Simulation summary

| formula | space group | method | wavenumber of the lowest-lying optical phonon at the Brillouin zone centre (negative if imaginary) [cm-1] |
|---|---|---|---|
| dirubidium trisulfide | #36 | DFT (PBE) | 40.39 |